Computed values

Within r2SCAN meta-GGA, S substitution for Al at the Al-terminated θ-CuAl2(001) ∥ N-terminated WC-type TaN(0001) CSL interface (most stable site, solute coverage 1 atom per 1.08 nm², 3:15 coincidence cell, 15° rotation, TaN strained 0.1% and -3.7%) (remark: an idealized interface, with no sites tried inside the TaN) is found to have a r_min(S–Al) measured from the solute of 2.27 angstrom, a r_min(S–N) measured from the solute of 3.10 angstrom and a Voronoi volume VV of solute S of 17.5 Å^3.